HfNb2Mo (F-43m)
functional: DFT-r2SCAN
volume per atom: 18 Å3/atom

Ta2Cr2C3 (R-3m)
functional: DFT-PBEsol
bulk modulus B: 283 GPa

CsSn2Bi2(116) (I4/mmm)
functional: r2SCAN+rVV10
remark: perhaps lowered by a distortion
specific surface energy: 0.3 J/m²

Mg2Cd2Te3Se (C2)
functional: DFT-HSE06
calculated smallest direct gap: 2.32 eV

RbIn5S8 (C2/m)
functional: strained cells' stresses (r2SCAN+rVV10)
longitudinal elastic stiffness given to AMSET: 73 GPa

Zr3ZnO (Cmcm)
functional: DFT-r2SCAN
Drude plasma frequency calculated with r2SCAN: 3.47 eV
r2SCAN square-wire resistivity ρ (w = 8 nm, T = 300 K): 33.8 μΩ cm
phonon-limited resistivity at 77 K from the Ziman formula (r2SCAN): 8.37 μΩ cm
r2SCAN Drude scattering time τ at 300 K: 7.4 fs
phonon-limited temperature coefficient of resistivity α (300 K): 0.367 % per K
resistivity ratio of the least conductive to the most conductive direction at the r2SCAN level: 5.52

RbZn4P3 (P4/mmm)
functional: DFT-HSE06
enthalpy of formation: -0.4 eV atom⁻¹

GeV2O7 (Pa-3)
functional: DFT-r2SCAN
ρ: 3.25 g cm⁻³
energy relative to the most stable decomposition products: 19 meV atom⁻¹
atomization energy per atom: 5.57 eV atom⁻¹

B6As (R-3m)
functional: DFT-HSE06
calculated energy band gap: 3.4 eV
expt.: band gap 3.47 eV

Zn3In2Te6 (R3)
functional: r2SCAN+rVV10
shear modulus of elasticity: 19 GPa
tensile modulus: 50 GPa

In3GaN4 (Cm)
functional: DFT-r2SCAN
ρ: 6.74 g cm⁻³
energy relative to the most stable decomposition products: 46 meV atom⁻¹
atomization energy per atom: 3.83 eV atom⁻¹

RbYAs4O12 (C2/c)
functional: DFT-HSE06
calculated smallest direct gap: 5.23 eV